interstitial H near the interface of pseudomorphic Al0.25Ga0.75N on GaN(0001), 5.0 Å into the Al0.25Ga0.75N from interface 1, the Ga face, (0001), of GaN against Al0.25Ga0.75N, bonded to 1 N at charge +1, bonded to 1 Al + 2 Ga at charge -1 by HSE06 (remark: one site in one model) -> net spin polarization N↑ − N↓ in charge state 0 1 Bohr magnetons, intrinsic atomic orbital (IAO) partial charge of H in charge state 0 0.04 e, largest Hirshfeld atomic magnetic moment, on H, in charge state 0 0.35 Bohr magnetons